DFT results

According to r²SCAN+rVV10, P2/c MgWO4(010) on F-43m GaN(110) has a work per unit area to separate the interface into two free surfaces of 0.79 J m⁻², a shortest film–substrate distance of 2.05 angstrom and a potential step due to the interface dipole of -0.72 eV.
According to r²SCAN+rVV10, copper zinc germanium sulfide (110) (I-42m) covered by indium arsenide (110) (F-43m) has a work per unit area to separate the interface into two free surfaces of 0.79 J m⁻², a shortest film–substrate distance of 2.28 angstrom and a potential step due to the interface dipole of -0.22 eV.
At the r²SCAN+rVV10 level, Fm-3m K2SnCl6(110) on F-43m LiZnP(110) shows a work per unit area to separate the interface into two free surfaces of 0.55 J m⁻², a shortest film–substrate distance of 2.19 angstrom and a potential step due to the interface dipole of 0.24 eV.
According to r²SCAN+rVV10, silver(001) deposited on tantalum hemicarbide (01−11) (anti-CdI2 structure) has a reversible work per unit area to separate the interface into two free surfaces of 2.56 J m⁻², a Wad (capped at 2γ_metal) of 2.56 J m⁻², a contact angle of 12 ° and an interlayer distance at the interface of 2.16 angstrom.
According to r²SCAN+rVV10, magnesium silicon arsenide (101) (I-42d) covered by silver gallium selenide (101) (I-42d), lattice match 2 has a reversible work per unit area to separate the interface into two free surfaces of 0.91 J m⁻², a shortest cross-interface distance d_min of 2.37 angstrom and an interface dipole barrier of -0.11 eV.
At the r²SCAN+rVV10 level, P21/m NbSe3(10-1) on P-3m1 La2O3(0001) (remark: this method failed a lab check: work of separation) shows a work per unit area to separate the interface into two free surfaces of 0.35 J m⁻².
At the r²SCAN+rVV10 level, zinc sulfide (100) (F-43m) covered by cobalt(100) (Fm-3m) (remark: this method failed a lab check: work of separation) shows a work per unit area to separate the interface into two free surfaces of 2.06 J m⁻².
According to r²SCAN+rVV10, I4/mmm WSi2(001) on R-3m AgInO2(01-12) (remark: this method failed a lab check: work of separation) has a work per unit area to separate the interface into two free surfaces of 2.61 J m⁻².
According to r²SCAN+rVV10, lanthanum oxysulfide (0001) (P-3m1) covered by sodium antimonide (0001) (P63/mmc) has a work per unit area to separate the interface into two free surfaces of 0.44 J m⁻², a shortest film–substrate distance of 2.24 angstrom and a potential step due to the interface dipole of -0.18 eV.
According to r²SCAN+rVV10, lanthanum yttrium oxide (100) (Pnma) covered by Ca3PN(110) (Pm-3m) has a work per unit area to separate the interface into two free surfaces of 0.97 J m⁻², a shortest film–substrate distance of 2.22 angstrom and a potential step due to the interface dipole of -0.78 eV.
At the r²SCAN+rVV10 level, gallium phosphide (111)B (F-43m) covered by strontium nitride iodide (0001) (R-3m) shows a work per unit area to separate the interface into two free surfaces of 0.17 J m⁻², a shortest film–substrate distance of 2.98 angstrom and a potential step due to the interface dipole of -1.09 eV.
At the r²SCAN+rVV10 level, BaNb4O6(001) (P4/mmm) covered by trititanium aluminide (0001) (P63/mmc) shows a work per unit area to separate the interface into two free surfaces of 2.41 J m⁻², a shortest film–substrate distance of 2.04 angstrom and a work function of Ti3Al minus that of BaNb4O6 of 1.20 eV.